First-principles data

coherently strained Pt film on bare cubic TaN(100); DFT (PBEsol) (remark: the same calculation in r2SCAN+rVV10 missed its lab check on wetting; a layer relaxed to another structure in this method; includes a change of the substrate itself; a soft, vacancy-free slab, unlike the real crystal); energy cost per atom of growing monolayer 3 from strain-free bulk metal: 0.17 eV